Simulation summary

| Crystal | Space group | Theory | Remark | Alloy formation enthalpy from the Amm2 parent compounds Zr₃WRu₂Si₃ and Zr₃WCo₂Si₃ [meV/atom] |
|---|---|---|---|---|
| Zr₃WCoRuSi₃ | Pm, monoclinic | WC | doubtful: it includes the strain energy of another functional's geometry | -0.271 |